First-principles data

| Compound | Case | Method | Remark | Result |
|---|---|---|---|---|
| reaction Al(CH3)3* → Al(CH3)2* + CH3* on Al/Ni-terminated NiAl(110) precovered with 3.2 CH2CHCH2 per nm² | supercell area of 0.94 nm² | r2SCAN+rVV10//rev-vdW-DF2 | the same calculation in rev-vdW-DF2 missed its lab check on clean surfaces' barriers; the saddle has no imaginary mode on a rigid slab | reaction barrier measured from the adsorbed reactant 0.25 eV; E<sub>a</sub>,app (from the gas-phase reactant) -0.57 eV |
| SiBr<sub>2</sub>CH<sub>3</sub>(a) → CH<sub>3</sub>(a) + SiBr<sub>2</sub>(a) at the Si-terminated Mo<sub>3</sub>Si(110) surface | - | r2SCAN+rVV10//rev-vdW-DF2 | the same calculation in rev-vdW-DF2 missed its lab check | reaction barrier measured from the adsorbed reactant 1.28 eV |
| the reaction CHCHC* → CHC* + CH* on Ru(10-11) | - | rev-vdW-DF2 | this method missed its lab check | reaction barrier measured from the adsorbed reactant 0.54 eV |
| loss of one H atom from adsorbed PH<sub>2</sub> to the Al/Rh-terminated RhAl(110) surface, leaving PH* and H* | - | rev-vdW-DF2 | this method missed its lab check | reaction barrier measured from the adsorbed reactant 0.41 eV |
| H-transfer step from adsorbed CH<sub>3</sub>C(O)O to the Rh(211) surface, CH<sub>3</sub>C(O)O* → CH<sub>2</sub>C(O)O* + H* | - | RPBE//rev-vdW-DF2 | - | reaction barrier measured from the adsorbed reactant 1.67 eV |
| reaction Si2* → 2 Si* on Ru/Si-terminated CsCl-type RuSi(110) | - | rev-vdW-DF2 | this method missed its lab check | reaction barrier measured from the adsorbed reactant 0.79 eV |
| reaction RhCl(PF3)(a) → Rh(PF3)(a) + Cl(a) on RhSi(011) in the MnP structure with Si termination (axes b < a < c) | - | rev-vdW-DF2 | this method missed its lab check | reaction barrier measured from the adsorbed reactant 0.34 eV |
| the reaction cyclo[C(CH2CH3)(SiCl3)CHCHCHCH]* → cyclo[C(CH2CH3)(SiCl2)CHCHCHCH]* + Cl* on Ni-terminated δ-Ni2Si(100) (axes b < a < c) | - | rev-vdW-DF2 | this method missed its lab check | reaction barrier measured from the adsorbed reactant 0.69 eV; E<sub>a</sub>,app (from the gas-phase reactant) -1.33 eV |
| reaction Co(CH3N(CH3)CH2CHN(CH3)CH3)Cl* → Co(CH3N(CH3)CH2CHN(CH3)CH3)* + Cl* on Co(0001) | - | RPBE//rev-vdW-DF2 | - | reaction barrier measured from the adsorbed reactant 0.16 eV |
| I elimination from adsorbed cyclo[C(CH<sub>2</sub>CH<sub>3</sub>)(SiI)CHCHCHCH] to adsorbed cyclo[C(CH<sub>2</sub>CH<sub>3</sub>)(Si)CHCHCHCH] plus adsorbed I on the Si-terminated CoSi<sub>2</sub>(111) surface | - | optB88-vdW//rev-vdW-DF2 | the same calculation in rev-vdW-DF2 missed its lab check; the saddle has no imaginary mode on a rigid slab; an earlier saddle may be higher | reaction barrier measured from the adsorbed reactant 0.41 eV |
| the reaction CH3CH2CH2* → CH3CH2CH* + H* on Al/Sc-terminated Al3Sc(111) | - | optB88-vdW//rev-vdW-DF2 | the same calculation in rev-vdW-DF2 missed its lab check | reaction barrier measured from the adsorbed reactant 0.94 eV |
| SiCl2CH3(a) → SiClCH3(a) + Cl(a) on the Si-terminated (10-12) face of TaSi2 | - | r2SCAN+rVV10//rev-vdW-DF2 | the same calculation in rev-vdW-DF2 missed its lab check | reaction barrier measured from the adsorbed reactant 0.19 eV |
| the reaction (Cp)* → CHCHCHCHCH* on Mo(110) | - | RPBE//rev-vdW-DF2 | - | reaction barrier measured from the adsorbed reactant 0.69 eV |
| reaction Mo(N(CH3)2)4* → Mo(CH3NCH2)(N(CH3)2)3* + H* on Si-terminated tetragonal MoSi2(112) | - | r2SCAN+rVV10//rev-vdW-DF2 | the same calculation in rev-vdW-DF2 missed its lab check | reaction barrier measured from the adsorbed reactant 1.25 eV; E<sub>a</sub>,app (from the gas-phase reactant) -0.64 eV |
| Ta(NH)F<sub>3</sub>* isomerization to Ta(HF)NF<sub>2</sub>* on ε-TaN(10-11) (N termination) | - | r2SCAN+rVV10//rev-vdW-DF2 | the same calculation in rev-vdW-DF2 missed its lab check; a lower path, on which other bonds change too, may exist; the barrier may be too low, as DFT didn't follow the whole path; a much lower path may exist | reaction barrier measured from the adsorbed reactant 2.63 eV |
| the reaction Al(N(CH3)2)3Cl* → Al(N(CH3)2)3* + Cl* on Al-terminated θ-CuAl2(001) | - | RPBE//rev-vdW-DF2 | - | reaction barrier measured from the adsorbed reactant 0.64 eV |